DFT results

InGaZnO₄ (amorphous), O atom (bonded to 2 In, 1 Ga and 1 Zn; 3.42 Å from the defect) at an O vacancy (charge 0; the missing O was bonded to 2 In and 1 Zn; nearest metals Zn at 1.7 Å, In at 1.8 Å, In at 2.2 Å, Zn at 2.7 Å and Zn at 3.1 Å)
functional: HSE06 on r²SCAN geometries
remark: such values missed their lab check; a learned potential made the glass
¹⁷O quadrupolar coupling constant C_Q: -2.76 MHz